Computed values

RbNp₂O₆ [P2₁/m] was studied in DFT (r2SCAN), where its formation energy per atom equals -3.0 eV per atom.